When Au2Ga2SeS3 [Cm] is calculated with HSE06, the lattice constant a is 7.712 Å, the lattice constant b is 7.726 Å, the lattice constant c is 7.710 Å, the density is 5.861 g/cm³, the mean distance to the nearest neighbour is 2.321 Å and the β of the conventional cell is 119.1 °.
We ran Tersoff (force field) on β-BeO (uniaxial strain ε = -2% along [110]) and found that its energy relative to the unstrained cell is 4.086 meV/atom and its uniaxial stress, positive in tension is -7.163 GPa.
When RhNi2Ag3 [P4/mmm] (using the RhNi2Zn3 cell parameters) is calculated with HSE06, the net magnetic moment is 0.37 μB/atom.
When RbLi2ScAs2 [P-3m1] is calculated with SG4, the hole mass (harmonic mean over directions) is 0.416 m_e, the shear modulus (Hill average) is 24.17 GPa, the Young's modulus (Hill average) is 59.07 GPa, the elastic constant C11 is 86.36 GPa and the elastic constant C12 is 15.81 GPa.